{"formula": "CoFe", "sg": "P-3m1", "case": "manganese atom occupying a cobalt lattice site (Mn_Co) (site 2 of 3), 1 in 18", "xc": "PBEsol", "density of states within about 0.4 eV of the Fermi level [states/eV per atom]": 0.822, "spin polarisation near the Fermi level [%]": -42.95, "net spin moment of the cell [μB]": 79.06, "largest spin moment on one atom [μB]": 2.724}
{"formula": "LaCrP2O8", "sg": "P-3", "case": "germanium atom occupying a phosphorus lattice site (Ge_P), 1 in 6", "xc": "r2SCAN", "lattice constant a [Å]": 4.900, "lattice constant c [Å]": 6.907, "mean distance from the doped site to its 4 nearest neighbours [Å]": 1.738, "change in volume per atom [%]": 0.587}
{"formula": "ZnSnPSb (010)", "sg": "Cc", "case": "4.2 Å film", "xc": "r2SCAN", "electron affinity [eV]": 4.28}
{"formula": "Mg6Hg4SeSTe8", "sg": "Pm", "xc": "TASK", "electron effective mass [m_e]": 0.13}
{"formula": "RbKCu2H4", "sg": "F-43m", "xc": "LDA", "remark": "doubtful: the cell's symmetry or starting geometry may have kept it from a lower structure", "bulk modulus [GPa]": 54}
{"formula": "KHS", "sg": "Cmcm", "case": "(100) surface, 7.0 Å film", "xc": "mTASK", "remark": "doubtful: the result may have an error that comes from the set-up or the analysis", "calculated smallest direct gap [eV]": 4.614}
{"formula": "Ti6Ga2P", "sg": "P-62m", "xc": "r2SCAN", "lattice constant a [Å]": 6.940, "lattice constant c [Å]": 3.426}
{"formula": "Mg4In4Sn (001)", "sg": "I4/mmm", "case": "4.4 Å film", "xc": "HSE06", "density of states within about 0.2 eV of the Fermi level [states/eV per atom]": 0.444}
{"formula": "Mo2ReS5Te", "sg": "Cm", "case": "nanosheet, 1 layer", "xc": "HSE06+D3(BJ)", "calculated band gap [eV]": 0.00}
{"formula": "Y4CS3", "sg": "I4/mmm", "case": "phosphorus atom occupying a sulfur lattice site (P_S) (site 1 of 2), 1 in 12", "xc": "r²SCAN-L", "remark": "doubtful: it includes the strain energy of another functional's geometry", "substitution energy [eV]": 0.90}
{"formula": "V2CGe MAX phase (11-20)", "case": "5.9 Å film", "xc": "HSE06", "density of states within about 0.2 eV of the Fermi level [states/eV per atom]": 0.434}
{"formula": "UN2", "sg": "Fm-3m", "case": "(111) surface, 12.1 Å film", "xc": "LDA+SOC", "surface energy [J/m2]": 1.40}
{"formula": "LiSbO2", "sg": "P4/nmm", "xc": "PBEsol", "volume [Å³/atom]": 13.0}
{"formula": "BaPdO3 (010)", "sg": "C2/m", "case": "8.4 Å film", "xc": "r²SCAN+D3(BJ)", "calculated smallest direct gap [eV]": 1.370}
{"formula": "TiMo2Ge6", "sg": "C222", "case": "neutral germanium vacancy defect (Vac_Ge) (next to 5 Ge, 2 Mo and 3 Ti), 36-atom cell, from the pure elements", "xc": "HSE06", "remark": "doubtful: it includes the strain energy of another functional's geometry", "formation energy [eV]": 1.15}
{"formula": "MnBiS2Cl (010)", "sg": "Pnma", "case": "5.7 Å film", "xc": "HSE06", "remark": "not the ground state", "magnetic moment [μB/atom]": 1.00}
{"formula": "CdAl2SnO6", "sg": "R3", "case": "neutral Al vacancy (site 1 of 2), 40-atom cell, from the pure elements", "xc": "PET-OMat-S (machine-learned potential)", "formation energy [eV]": 10.90}
{"formula": "HfZr3Ti2Ni2", "sg": "I4mm", "xc": "PET-OMat-S (machine-learned potential)", "volume [Å³/atom]": 18.1}
{"formula": "Pd2AuBi", "sg": "Fm-3m", "xc": "r2SCAN", "volume [Å³/atom]": 18.2}
{"formula": "RbCuTe3", "sg": "C2/c", "case": "(001) surface, 7.7 Å film", "xc": "HSE06", "electron affinity [eV]": 4.44}
{"formula": "W2P3", "sg": "C2/m", "case": "neutral interstitial oxygen atom (O_i), 30-atom cell, W-rich", "xc": "PBEsol", "formation energy [eV]": 0.26}
{"formula": "BaAg4As2", "sg": "P4_2/mnm", "xc": "PBEsol", "elastic constant C33 [GPa]": 128.1, "elastic constant C44 [GPa]": 36.79, "Poisson's ratio (Hill average)": 0.322, "longitudinal speed of sound in a polycrystal [km/s]": 3.834, "transverse speed of sound in a polycrystal [km/s]": 1.965, "elastic Debye temperature [K]": 239.3}
{"formula": "BeTlCl3", "sg": "C2/m", "xc": "PBEsol", "electron effective mass [m_e]": 0.52}
{"formula": "YNbIr2Sb2", "sg": "Pmn2_1", "xc": "PBEsol", "electron effective mass [m_e]": 0.66}
{"formula": "SrMg4 (110)", "sg": "I4/m", "case": "20.3 Å film", "xc": "BLYP", "density of states within about 0.2 eV of the Fermi level [states/eV per atom]": 0.656}
{"formula": "Mg2Zn4Se4TeS", "sg": "Cm", "xc": "r2SCAN", "density [g/cm³]": 4.483, "mean distance to the nearest neighbour [Å]": 2.445, "lattice constant a [Å]": 7.092, "lattice constant b [Å]": 12.29, "lattice constant c [Å]": 7.088, "β of the conventional cell [°]": 109.5}
{"formula": "In4Ga3AlP8", "sg": "Pm", "case": "neutral gallium vacancy defect (Vac_Ga) (site 2 of 3), 32-atom cell", "xc": "r2SCAN", "mean outward shift of the defect site's first shell of neighbours [Å]": -0.084, "largest shift of a host atom [Å]": 0.220}
{"formula": "RuP3", "sg": "P-1", "xc": "SOGGA", "calculated smallest direct gap [eV]": 1.133}
{"formula": "ordered Sr1.5Ca0.5Zn (110)", "sg": "P4mm", "case": "8.1 Å film", "xc": "SOGGA", "work function [eV]": 2.74}
{"formula": "Mg2PdAu8 (001)", "sg": "C2/m", "case": "18.6 Å film", "xc": "SOGGA", "remark": "doubtful: it includes the strain energy of another functional's geometry", "surface energy [J/m2]": 1.41}
{"formula": "SbPS3", "sg": "Pmn2_1", "xc": "rev-vdW-DF2", "electron effective mass [m_e]": 0.68}
{"formula": "CaCuBi", "sg": "P31m", "case": "neutral Ca vacancy, 27-atom cell", "xc": "r2SCAN", "remark": "doubtful: the result may have an error that comes from the set-up or the analysis", "mean outward shift of the defect site's first shell of neighbours [Å]": -0.029}